DFT results

Compound & Symmetry & Theory & Calculated bandgap [eV] \\
\hline
Cr2Se2BrCl & Pmm2 & HSE06 & 1.07 \\
trigonal GdMnBr & #164 & HSE06 & 0.00 \\